Q: What does r²SCAN give for interstitial H next to a vacancy of Ag in Ag (Fm-3m) (remark: not checked against measurements)?
A: The defect formation energy relative to the lowest-energy H site is 0.68 eV.